Within r2SCAN meta-GGA, orthorhombic LuRhAl (No. 62) is found to have a reflectance (450 nm) of 57 %, a reflectance (550 nm) of 50 %, a reflectance (633 nm) of 56 % and a reflectance (650 nm) of 57 %. Within r2SCAN meta-GGA, tetragonal SrMg4Ir2 (No. 136) is found to have a reflectance (450 nm) of 55 %, a reflectance (550 nm) of 57 %, a reflectance (633 nm) of 56 % and a reflectance (650 nm) of 57 %.